First-principles data

Within PET-MAD-S 1.6 (machine-learned potential), monoclinic Cd$_2$ZnWO$_6$ (P2$_1$/c) (+1.5% [001]/[010] shear strain) is found to have an energy difference ΔE with respect to the unstrained lattice of 0.475 meV atom⁻¹ and a shear stress σ$_s$ of 0.902 GPa. Within SevenNet-l3i5 (machine-learned potential), tetragonal Ba$_3$SrMg$_4$ (P4/mmm) (uniaxial [001] strain of -1.5%) is found to have an energy difference ΔE with respect to the unstrained lattice of 0.342 meV atom⁻¹ and a σ$_{uniaxial}$ (tensile > 0) of -0.183 GPa. Within CHGNet 0.3.0 (machine-learned potential), Al4Se4TeS (Pmm2) (+3% biaxial strain in the (100) plane, other dimensions held) is found to have an energy difference ΔE with respect to the unstrained lattice of 5.583 meV atom⁻¹ and a mean in-plane stress σ$_∥$ (positive = tensile) of 0.996 GPa. rhombohedral sodium chromate(VI) (Na$_2$CrO$_4$) (R$\bar{3}$) ((0001)-plane biaxial strain: +1%, cell clamped out of plane) was studied in r2SCAN, where its energy difference ΔE with respect to the unstrained lattice equals 0.723 meV atom⁻¹ and its mean in-plane stress σ$_∥$ (positive = tensile) equals 0.762 GPa. Within rVV10, triclinic C$_{20}$H$_{16}$Br$_2$ (P$\bar{1}$) ((001)-plane biaxial strain: +1.6%, cell clamped out of plane) is found to have an energy difference ΔE with respect to the unstrained lattice of 0.416 meV atom⁻¹ and a mean in-plane stress σ$_∥$ (positive = tensile) of 0.377 GPa. Within GFN1-xTB (tight binding), monoclinic Ti$_2$V$_2$C$_3$ (C2/m) (ε$_{biax}$ = -2.25% in the (001) plane) is found to have an energy difference ΔE with respect to the unstrained lattice of 12.42 meV atom⁻¹ and a mean in-plane stress σ$_∥$ (positive = tensile) of -9.457 GPa. monoclinic Ba$_4$RhP (C2/m) (ε$_{biax}$ = -0.8% in the (001) plane) was studied in MACE-MPA-0 (machine-learned potential), where its energy difference ΔE with respect to the unstrained lattice equals 0.315 meV atom⁻¹ and its mean in-plane stress σ$_∥$ (positive = tensile) equals -0.131 GPa. C4Cl3CoO4Si (R3) (-0.75% uniaxial strain along [11-20]) was studied in r²SCAN+rVV10, where its energy difference ΔE with respect to the unstrained lattice equals 0.019 meV atom⁻¹ and its σ$_{uniaxial}$ (tensile > 0) equals -0.040 GPa. cubic V$_4$RhPt (F$\bar{4}$3m) (ε$_{biax}$ = +3.6% in the (001) plane) was studied in PET-OMAD-S (machine-learned potential), where its energy difference ΔE with respect to the unstrained lattice equals 30.97 meV atom⁻¹ and its mean in-plane stress σ$_∥$ (positive = tensile) equals 9.959 GPa. monoclinic SnGe$_5$ (P2$_1$/m) (ε$_{biax}$ = +0.5% in the (001) plane) was studied in MACE-MPA-0 (machine-learned potential), where its energy difference ΔE with respect to the unstrained lattice equals 0.488 meV atom⁻¹ and its mean in-plane stress σ$_∥$ (positive = tensile) equals 0.617 GPa. BeO (P42/mnm) (+1% biaxial strain in the (001) plane) was studied in Tersoff (force field), where its energy difference ΔE with respect to the unstrained lattice equals 2.581 meV atom⁻¹ and its mean in-plane stress σ$_∥$ (positive = tensile) equals 4.747 GPa. In3Ga4P3Sb4 (R3m) (+1.5% uniaxial strain along [0001]) was studied in r2SCAN, where its energy difference ΔE with respect to the unstrained lattice equals 2.101 meV atom⁻¹ and its σ$_{uniaxial}$ (tensile > 0) equals 1.648 GPa.